Simulation summary

| Formula | Case | Functional | Remark | ΔE_ads of the pre-reaction complex (negative when bound) [eV] |
|---|---|---|---|---|
| α-cristobalite SiO2(101) with 4.9 single silanols per nm² | reaction O-Al(NMe2)2* + NH3 → O-Al(NH2)(NMe2)* + HNMe2 (co-reactant's ligand exchange; following O-H* + Al(NMe2)3 → O-Al(NMe2)2* + HNMe2; the grafted Al is bonded to one O and one OH of the surface), 1.63 nm² cell | HSE06-D3(BJ)//r2SCAN+rVV10 with a CCSD(T) cluster correction | not checked against measurements; includes a rearrangement of the surface | -0.92 |